{"formula": "ordered Ta1.5Nb1.5B4", "sg": "P-1, triclinic", "xc": "PET-MAD-S 1.6 (machine-learned potential)", "bulk modulus K [GPa]": 229}
{"formula": "Ta2V4RhNi", "sg": "Pm, monoclinic", "xc": "PBEsol", "bulk modulus K [GPa]": 224}
{"formula": "ordered MnAlSi0.5Ge0.5", "sg": "Imma, orthorhombic", "xc": "PET-OMat-S (machine-learned potential)", "bulk modulus K [GPa]": 128}
{"formula": "Zr12C6AsP2Se3", "sg": "P-62m, hexagonal", "xc": "SevenNet-0 (machine-learned potential)", "bulk modulus K [GPa]": 154}
{"formula": "Cs2TaCl6", "sg": "P-3m1", "xc": "r2SCAN", "bulk modulus K [GPa]": 15}
{"formula": "Co3CuAl4", "sg": "P4/mmm, tetragonal", "xc": "PBEsol", "bulk modulus K [GPa]": 174}
{"formula": "PdAu4Ag3", "sg": "I4/mmm, tetragonal", "xc": "PBEsol", "bulk modulus K [GPa]": 157}
{"formula": "Ti4Ag3Au5", "sg": "Imm2, orthorhombic", "xc": "PET-OMat-S (machine-learned potential)", "bulk modulus K [GPa]": 112}
{"formula": "LaCuZnGa2", "sg": "I-4m2", "xc": "PBEsol", "bulk modulus K [GPa]": 90}
{"formula": "V9Ir", "sg": "C2/m", "xc": "MACE-MPA-0 (machine-learned potential)", "bulk modulus K [GPa]": 208}
{"formula": "rock salt vanadium(III) nitride", "sg": "Fm-3m, cubic", "xc": "SevenNet-l3i5 (machine-learned potential)", "bulk modulus K [GPa]": 326, "expt.": "VN (B1, Fm-3m): bulk modulus 268 GPa (film on MgO substrate)"}
{"formula": "Ta3V5Mo4Os4", "sg": "P-43m", "xc": "SevenNet-l3i5 (machine-learned potential)", "bulk modulus K [GPa]": 224}
{"formula": "InGa3Al2P6", "sg": "Pmm2", "xc": "GFN1-xTB (tight binding)", "bulk modulus K [GPa]": 72}
{"formula": "AcHO2", "sg": "P2_1/m, monoclinic", "xc": "PBEsol", "bulk modulus K [GPa]": 80}
{"formula": "caesium iodate", "sg": "Pmn2_1, orthorhombic", "xc": "r2SCAN", "bulk modulus K [GPa]": 24}
{"formula": "ordered Hf1.5Zr0.5O", "sg": "C2/m, monoclinic", "xc": "PBEsol", "bulk modulus K [GPa]": 180}